Calculated properties

r2SCAN run on SnPdCoTi (space group I-4m2) finished: product of resistivity and electron mean free path along the least favourable axis = 37.0 ×10⁻¹⁶ Ω m², spin polarization of the current = 33 %